According to r²SCAN, a (1 0 0) slab of tetragonal triiron boride (space group I-4) has a surface energy of 2.63 J/m^2.
At the r²SCAN level, a (30-31) slab of Ga<sub>2</sub>Cu<sub>3</sub>Ca (space group P6/mmm) shows a surface energy of 1.12 J/m^2.
According to r²SCAN, a (1 0 -1) slab of Au<sub>5</sub>Pd<sub>5</sub>Mn<sub>2</sub> (space group C2/m) has a surface energy of 1.45 J/m^2.
According to r²SCAN+rVV10, a (1 1 0) slab of full-Heusler BiAuSr<sub>2</sub> has a surface energy of 0.67 J/m^2.
According to r²SCAN, the (001) surface of K4Fe2O5 (space group P21/c) has a surface energy of 0.36 J/m^2.
At the r²SCAN level, the (11-23) surface of Sr3V2O8 (space group R-3m) shows a surface energy of 0.77 J/m^2.
According to r²SCAN, a (1 0 0) slab of NbTi<sub>2</sub>O<sub>6</sub> (space group P4<sub>2</sub>/mnm) has a surface energy of 0.98 J/m^2.
At the r²SCAN level, a (3 2 1) slab of CdBa (space group Pm-3m) (remark: perhaps lowered by a distortion) shows a surface energy of 0.49 J/m^2.
At the r²SCAN level, a (1 1 0) slab of ZrSc<sub>4</sub>N<sub>5</sub> (space group I4/mmm) shows a surface energy of 1.44 J/m^2.
At the r²SCAN level, a (1 1 6) slab of HgPt<sub>7</sub>Ca<sub>2</sub>P<sub>3</sub> (space group I-4m2) shows a surface energy of 1.03 J/m^2.
At the r²SCAN+rVV10 level, a (0 1 0) slab of CdCu<sub>2</sub>GeTeSe<sub>3</sub> (space group Cm) shows a surface energy of 0.57 J/m^2.
At the r²SCAN level, a (1 0 2) slab of defect chalcopyrite mercury gallium selenide shows a surface energy of 0.43 J/m^2.